DFT results

[DFT (r2SCAN)] Ni2(AsO4)Cl [I41/amd]: highest magnetic moment on any atom = 1.59 μB, magnetization = 0.00 T, energy of the lowest non-ferromagnetic order relative to the ferromagnetic state = -26 meV per magnetic atom